1. SiC [F-43m], interstitial N at the C core of the 90° Shockley partial, Burgers vector 1/6⟨112⟩, line along ⟨110⟩, glide plane (111), core structure: glide set, with the double-period reconstruction, one defect per 12.3 Å of line: r²SCAN (remark: this method missed its lab check in Si) binding energy to the dislocation (positive = attractive) for a mid-gap Fermi level, charge state 0 at the core and +1 in the bulk 4.55 eV, binding energy to the dislocation in charge state +1 (positive = attractive) 4.60 eV, binding energy to the dislocation in charge state 0 (positive = attractive) 4.42 eV
2. cubic gallium(III) antimonide (GaSb) [F-43m], Cu_Ga substitutional defect at a 90° Shockley partial with Sb core, Burgers vector 1/6⟨112⟩, line along ⟨110⟩, glide plane (111), core structure: glide set, with the double-period reconstruction, one defect per 17.3 Å of line: dielectric-dependent r2SCAN hybrid on r2SCAN geometries (remark: the same calculation in r2SCAN missed its lab check in Si; includes the potential of a charged line, which depends on the cell; an electronic state is unsure) binding energy to the dislocation in charge state -2 (positive = attractive) 0.87 eV
3. cubic elemental silicon (Si) [Fd-3m], Se dopant on the Si lattice site at the Shockley partial with 90° between its line and Burgers vector, Burgers vector 1/6⟨112⟩, line along ⟨110⟩, glide plane (111), core structure: glide set, with the single-period reconstruction, one defect per 15.4 Å of line: HSE06 on r2SCAN geometries (remark: the same calculation in r2SCAN missed its lab check; the clean core has a lower form, which was corrected for) binding energy to the dislocation (positive = attractive) for a mid-gap Fermi level, charge state 0 at the core and +1 in the bulk 1.24 eV, binding energy to the dislocation in charge state +1 (positive = attractive) 1.10 eV, binding energy to the dislocation in charge state 0 (positive = attractive) 1.59 eV
4. cubic gallium monophosphide (GaP) [F-43m], substitutional As on the Ga site at a perfect screw dislocation, Burgers vector 1/2⟨110⟩, line along ⟨110⟩, core structure: glide set, reconstructed with a double period, one defect per 15.4 Å of line: HSE06 on r2SCAN geometries (remark: the same calculation in r2SCAN missed its lab check in Si) binding energy to the dislocation (positive = attractive) at a Fermi level 0.4 eV above the VBM 1.51 eV, binding energy to the dislocation (positive = attractive) at a Fermi level 1.74 eV above the VBM 2.30 eV
5. InP [F-43m], interstitial Cu at the P core of the 90° Shockley partial, Burgers vector 1/6⟨112⟩, line along ⟨110⟩, glide plane (111), core structure: glide set, with the double-period reconstruction, one defect per 16.7 Å of line: r²SCAN (remark: this method missed its lab check in Si; includes the potential of a charged line, which depends on the cell) binding energy to the dislocation (positive = attractive) for a mid-gap Fermi level, charge state -1 at the core and +1 in the bulk 0.50 eV, binding energy to the dislocation in charge state +1 (positive = attractive) 0.09 eV
6. cubic gallium monoarsenide (GaAs) [F-43m], Ti_Ga substitutional defect at a 30° Shockley partial with As core, Burgers vector 1/6⟨112⟩, line along ⟨110⟩, glide plane (111), core structure: glide set, with its core atoms paired along the line, one defect per 16.0 Å of line: HSE06 on r2SCAN geometries (remark: the same calculation in r2SCAN missed its lab check in Si; includes the potential of a charged line, which depends on the cell) binding energy to the dislocation (positive = attractive) at a Fermi level 0.12 eV above the VBM 0.26 eV, binding energy to the dislocation (positive = attractive) at a Fermi level 0.93 eV above the VBM 0.95 eV
7. cubic carbon (C) [Fd-3m], O_C at a Lomer edge dislocation, Burgers vector 1/2⟨110⟩, line along ⟨110⟩, glide plane (001), core structure: 5/7 ring, one defect per 10.1 Å of line: r²SCAN (remark: this method missed its lab check in Si; the crystal between the cell's cores is strongly sheared) binding energy to the dislocation (positive = attractive) at a Fermi level 0.05 eV above the VBM 3.11 eV, binding energy to the dislocation (positive = attractive) at a Fermi level 3.5 eV above the VBM 5.08 eV
8. cubic aluminium arsenide (AlAs) [F-43m], zinc on the aluminum sublattice at the Al-core 90° Shockley partial dislocation, Burgers vector 1/6⟨112⟩, line along ⟨110⟩, glide plane (111), core structure: glide set, with the double-period reconstruction, one defect per 16.1 Å of line: r²SCAN (remark: this method missed its lab check in Si; includes the potential of a charged line, which depends on the cell) binding energy to the dislocation (positive = attractive) at a Fermi level 0.78 eV above the VBM 0.94 eV, binding energy to the dislocation (positive = attractive) at a Fermi level 1.29 eV above the VBM -0.08 eV
9. hexagonal gallium mononitride (GaN) [P6<sub>3</sub>mc], Ca_Ga at an a-type edge threading dislocation, Burgers vector 1/3⟨11-20⟩, line along [0001], glide plane (1-100), core structure: 8 ring, one defect per 10.4 Å of line: HSE06 on r2SCAN geometries (remark: the same calculation in r2SCAN missed its lab check in Si; the clean core has a lower form, which was corrected for; the core shifts or is rebuilt, so it depends on the defects' spacing) binding energy to the dislocation in charge state -1 (positive = attractive) 3.07 eV, binding energy to the dislocation in charge state 0 (positive = attractive) 3.95 eV